Computed values

Compound, Case, Theory, Remark, ¹⁷O QCC (C_Q) [MHz], Electric field gradient asymmetry parameter
amorphous-phase InGaZnO₄, "O atom (of a hydroxyl; neighbours Zn at 2.07 Å (which has 5 O), Zn at 2.09 Å (5 O), In at 2.26 Å (7 O); H at 0.988 Å; 0.99 Å from the defect) at interstitial H (charge +1; as a hydroxyl; nearest metals Zn at 2.2 Å, Zn at 2.4 Å, Zn at 2.7 Å, In at 2.7 Å and In at 2.9 Å)", HSE06 on r²SCAN geometries, such values missed their lab check; a learned potential made the glass, -5.11, 0.35